First-principles data

At the HSE level, a hafnium vacancy defect in monoclinic HfO2 (charge -3, spin 1/2, about C1 symmetry, nucleus: Hf with 7 O at 2.03 to 2.28 Å, 2.05 Å from the atom with the most spin) (remark: this charge is never the stable one; the isotropic part lacks core polarization) shows a Hf-177 isotropic HFCC of -20.9 MHz and a ¹⁷⁷Hf dipolar HFC A_dip (A∥ = A_iso + 2A_dip) of 1.35 MHz.